Simulation summary

Task: estimate the PBEsol on r2SCAN geometries result for an additional titanium atom in the amorphous Al2O3 matrix (q = 0 e, averaged over the simulation cells) (remark: not checked against measurements; a learned potential made the glass; charge or spin leaves the guest in some cells; a lower path may be missing).
Answer: overall barrier to travel 10 Å from the most stable position 2.62 eV

Q: What does r2SCAN+rVV10 give for the band of the bend of OH bonded to two Zn (mixed with the bend of OH bonded to Ga and In; the lower in wavenumber of 2 such; one mode per cell) at the reacting site after the step O-H* + O-WF5* → (O)2WF4* + HF (earlier: WF6 binds at O-H and loses F as HF) on amorphous InGaZnO4 with a surface OH density of 6.9 nm⁻² (cell area 1.2 nm²) (remark: not checked against measurements; one small patch, and a learned potential made the glass; the product may have lower forms)?
A: The per-cell infrared absorption intensity for light polarized normal to the surface is 0.4 km/mol.

Q: What does r2SCAN-D4//ωB97X-D3(BJ) give for gas-phase CO⁺ formation via e⁻ + Mn(NH2)(CO)3 → Mn(NH2)(CO)2 + CO⁺ + 2e⁻ (remark: not checked against measurements; a ground state's spin is unsure)?
A: The Eth (thermochemical, 0 K) is 15.72 eV.

Task: estimate the HSE06 at r2SCAN's lattice result for a vacancy of Zn next to interstitial H in ZnTe (F-43m) (charge -1, C3v symmetry, local vibrational mode: the 2nd highest of 2, a bend or wag of H across its bond to Te, 2-fold degenerate).
Answer: ω_harm (64-site cell, 1 k-point) 402 cm^-1

Task: estimate the rev-vdW-DF2 result for SiHCl2 adsorbed on Si-terminated IrSi(011) (axes b < a < c) precovered with 8.9 Cl per nm² (1.57 nm² cell) (remark: this method missed its lab check on clean surfaces; the layer rearranges into a higher form than its reference, and a lower one may exist; an adsorbed state may be short-lived).
Answer: formation energy referenced to gas-phase HCl, SiH4 and H2 -2.04 eV and change in E_ads with respect to the pristine surface (positive = less strongly bound) 1.26 eV

Q: What does HSE06 on r2SCAN geometries give for B on Ga's site at the As core of the perfect 60° dislocation in GaAs (F-43m) (Burgers vector 1/2⟨110⟩, line along ⟨110⟩, glide plane (111), core structure: glide set, with a 5/7 ring and a single period, one defect per 16.0 Å of line) (remark: the same calculation in r2SCAN missed its lab check in Si)?
A: The Eb to the dislocation (Eb > 0 attractive), EF − E_VBM = 0.17 eV is 0.65 eV and the Eb to the dislocation (Eb > 0 attractive), EF − E_VBM = 1.08 eV is 0.65 eV.

Task: estimate the r²SCAN result for a Zn atom (with a share of the trapped electrons; neighbours O at 2.01, 2.05 and 2.17 Å; nearest metal In at 2.77 Å; 4.71 Å from the defect) at interstitial H (charge -1; as a hydroxyl; nearest metals Zn at 2.2 Å, In at 2.4 Å, In at 2.6 Å, Zn at 2.7 Å and Zn at 2.8 Å) in amorphous In-Ga-Zn-O (In:Ga:Zn = 2:1:3) (remark: not checked against measurements; a learned potential made the glass; it may ionize in a larger cell; metals trap two of the electrons, and in HSE06 such forms are almost never as stable as charge +1; without the cell's charged background, about 0.2 eV higher per unit of positive charge; with the core hole its sign may differ).
Answer: Zn 1s BE shift (initial state only) vs. mean Zn BE of the defect-free film 0.44 eV and ΔEB(Zn 1s, initial state) with respect to the same site in the defect-free cell 0.39 eV

Q: What does BEEF-vdW on rev-vdW-DF2 geometries give for an ordered monolayer of the carboxylic acid C12H25NO2 (R-COOH → RCOO* + H*, R = 11-aminoundecyl, H* on a surface anion) on wurtzite ZnO, clean (10-10) surface (3.98 molecules per square nanometre, with 2 in the computational cell) (remark: not checked against measurements)?
A: The monolayer formation energy per molecule from the uncoated substrate and the vapor (negative values favorable) is -2.42 eV.

Task: estimate the HSE06-D3(BJ) on r2SCAN+rVV10 geometries result for monolayer SnS2 on a polar monolayer of α-In2Se3-type Al2Se3 (1×1 on 1×1 cells, the polar layer strained to fit, as the polar layer's dipole switches from away from SnS2 to toward it) (remark: not checked against measurements; rough, as the gap is nearly or fully closed).
Answer: change in total energy per unit area 0.95 meV Å⁻² and electrostatic potential step change, top minus bottom vacuum 4.006 V

Q: What does RPBE on rescaled PBEsol geometries give for the step running along the [011] direction on the (100) facet of aluminum (Al) (Fm-3m, cubic) (1 ML high, unreconstructed) (remark: not checked against measurements; not converged with the slab's thickness or the k-mesh; not resolved from the numerical error)?
A: The A in the step energy per length β(w) = β0 + A/w² (w = terrace width) is -2 meV Å.

Task: estimate the result of a mean-field microkinetic model on rev-vdW-DF2 (worse than guessing on published processes) for thermal ALD of TiSi2 on Si/Ti-terminated C54-TiSi2(131) (axes a < b < c) from Ti(CH3CH(CH3)O)4, then SiH4, then H2 (doses: 10 Pa for 2 s then 100 Pa for 10 s then 100 Pa for 10 s, with 5 s purges) (remark: this model missed its lab check; growth from the precursor alone may be false; the model has no sink for the precursor's carbon, so any that stays limits growth; saturation is unsure, as dense layers rebuild the surface; no growth of TiSi2, with solid SiO2 favoured; that may be false, as this functional puts deposition too far uphill).
Answer: net Si loading per cycle at T = 300 °C 0.00 atoms/nm², net Ti loading per cycle at T = 300 °C 0.00 atoms/nm², net Si loading per cycle at T = 400 °C 0.00 atoms/nm² and net Ti loading per cycle at T = 400 °C 0.00 atoms/nm²

Q: What does r2SCAN+rVV10 give for the etch step (*Ge)GeCl3 + Cl(g) → *Ge• + GeCl4(g) (Cl• breaking the last Ge-Ge back bond) on H-terminated Ge(111) with one H per top-layer Ge atom (1.25 nm² surface cell) (remark: not checked against measurements; its electronic state is in doubt)?
A: The E_des of the gaseous product is 0.29 eV.